Calculated properties

According to DFT (r2SCAN), B2 TiIr(100) surface (outermost layer a half-occupied layer of Ti, subsurface Ir) has a direction-averaged surface stress (tensile positive) of 6.0 N/m.

At the r2SCAN+rVV10 level, Si2NCl5(001) surface (P21/c, no. 14) (outermost layer Cl, subsurface Cl, Cl, Si and N) shows a direction-averaged surface stress (tensile positive) of 0.0 N/m.